Calculated properties

BEEF-vdW on rescaled rev-vdW-DF2 geometries gives a single Ru-for-Mo substitution 2.4 Å under the terminating Si plane of Mo3Si(110) (remark: the same calculation in rev-vdW-DF2 missed its lab check on pure metals) a substitution energy (Ru taken from solid Ru, Mo returned to solid Mo) of 0.29 eV and a segregation energy (from the like site 4.1 Å deep, negative if this site is favored) of -0.14 eV.